Simulation summary

Compound  Space group  Case  Method  Remark  Result
Au (single atom) / free-standing pristine 1L 1T-PtS2  -  in its adsorbed configuration  r²SCAN+rVV10  the spin state depends on the k-mesh  Hirshfeld moment on Au 0.23 μ_B; net spin moment 1 μ_B
4H-carborundum  -  Si-site Zn (Zn_Si), 4H polytype, charge 0, spin 1, on the hexagonal site of Si, about Cs symmetry, nucleus: C with 4 Si at 1.89 to 1.90 Å, 5.43 Å from the atom with the most spin, mean of 2 alike  PBEsol on HSE06 geometries  -  carbon-13 contact hyperfine coupling 3.48 MHz; dipolar part of the ¹³C hyperfine interaction, (A∥ − A_iso)/2 3.99 MHz; Voronoi spin population of the atom 0.073 electrons
Al2O3/Al0.25Ga0.75N(0001)  -  Al atom (bonded to 4 O at 1.74 to 1.83 Å; 3.4 Å from the defect's centre; 1.9 Å into the amorphous Al2O3 from the interface at the N face (000-1) of Al0.25Ga0.75N) at an O vacancy (charge +2; 2.9 Å into the amorphous Al2O3 from the interface at the N face (000-1) of Al0.25Ga0.75N) in a stack  r²SCAN ΔSCF on HSE06 geometries  atoms' shifts narrowly missed their lab check; one small model of the interface; the glass has partly ordered; includes a wider rearrangement of the stack; atoms move off their sites; the frozen core made Al's shifts 12% off in test molecules; includes this model's interface dipole  Al 2p CLS vs. the mean BE in the defect-free Al0.25Ga0.75N interior 2.85 eV
α-Si3N4  P31c  interstitial H  G0W0 from r²SCAN + r²SCAN relaxation energies  a lower state may be missing; the host's gap may be too narrow; not converged with the cell's size; not checked against measurements  (+1/-1) thermodynamic transition level above the valence band edge 3.99 eV
amorphous InGaZnO4  -  reaction In-O + H2O → In-OH + H-O of one molecule with one In-O bond, at one 2.19 Å bond picked as typical, with the attacked In bonded to 6 O, and the leaving O to 4 In at angles of 108°, 112° and 139° to the bond, at the transition state  r²SCAN+rVV10  a learned potential made the glass; the attacked bond doesn't fully break  imaginary frequency ν‡ with the rest of the glass network frozen 260 1/cm; distance of the departing oxygen atom from the attacked indium atom 2.62 angstrom; r(In_attacked–O_molecule) 2.22 angstrom; O–H distance (O from the molecule, H the transferred atom) 1.18 angstrom; distance between the leaving-group oxygen and the transferring hydrogen 1.18 angstrom
clean CoSi2(111) terminated by a Si-Co-Si trilayer  -  inhibitor layer of (dimethylamino)trimethylsilane (bound by SiMe3(NMe2) → SiC5H14N* + H*), cell footprint 1.10 nm²  r²SCAN+rVV10  this method missed its lab check on layers' densities and losses  coverage-dependent reaction energy per added molecule (0 to 0.9 molecules per nm²) -1.15 eV; coverage-dependent reaction energy per added molecule (0.9 to 1.8 molecules per nm²) -0.96 eV; coverage-dependent reaction energy per added molecule (1.8 to 2.7 molecules per nm²) -0.60 eV; coverage-dependent reaction energy per added molecule (2.7 to 3.6 molecules per nm²) 0.42 eV
N(CH3)4⁺-assisted Si–Ge cleavage by aqueous OH⁻ in the SiH2(GeH3)-GeH3 model of SiGe  -  associative route in 1 M pre-associated etchant with 3 extra explicit solvent waters  LC-ωPBE-D3(BJ)/SMD//B3LYP-D4  this method missed its lab check  Gibbs free energy of association of the separated reactants into the reactant complex at 25 °C 22.2 kJ/mol; Gibbs energy change from the separated reactants to the first intermediate (adduct) at 25 °C 32.5 kJ/mol; G(INT2) − G(separated reactants) at 25 °C (bond broken, new group on the center) 32.4 kJ/mol; Gibbs free energy of TS3 (H transfer) relative to the separated reactants at 25 °C 31.6 kJ/mol; Gibbs energy ΔG of the post-reactive complex relative to the reactants at infinite separation (25 °C) -50.1 kJ/mol
reaction AlCpCl* → Al(Cp)* + Cl* on Al-terminated RuAl(100)  -  -  RPBE//rev-vdW-DF2  -  activation energy from the adsorbed reactant 0.19 eV
bare tungsten(110)  -  reaction FC6H4NH2 → C6H5FN* + H* (by C-H scission), cell footprint 1.13 nm²  rev-vdW-DF2//r²SCAN+rVV10  not checked against measurements  adsorbed-product state energy with respect to the isolated reactants -3.15 eV
the gas-phase reaction WCl5 + Si(OCH3)(OSiH3)3 → W(CH3O)Cl4 + SiCl(OSiH3)3  -  second reactant: a molecular model of a methoxy group; surface modeled: silica  transition-state theory with Eckart tunneling on ωB97M-V//ωB97X-D3(BJ)  not checked against measurements; strong spin-orbit coupling is left out  decadic logarithm of the fraction of reactive collisions in the infinite-pressure limit at 100 °C -11.0; decadic logarithm of the fraction of reactive collisions in the infinite-pressure limit at 200 °C -10.4; decadic logarithm of the fraction of reactive collisions in the infinite-pressure limit at 300 °C -9.9; decadic logarithm of the fraction of reactive collisions in the infinite-pressure limit at 400 °C -9.6
neutral Ne atom interacting with a neutral Ba atom in vacuum  -  best candidate found for the electronic ground state  scalar-relativistic r²SCAN  -  HOMO energy at 1.2 Å -3.12 eV; HOMO energy at 1.3 Å -3.11 eV; HOMO energy at 1.4 Å -3.09 eV; HOMO energy at 1.5 Å -3.07 eV; HOMO energy at 1.6 Å -3.05 eV; HOMO energy at 1.8 Å -3.03 eV
dissociation of adsorbed SiH3 into adsorbed SiH2 and an adsorbed H atom on Ni-terminated δ-Ni2Si(100) (axes b < a < c)  -  -  optB88-vdW//rev-vdW-DF2  the same calculation in rev-vdW-DF2 missed its lab check  activation energy from the adsorbed reactant 0.41 eV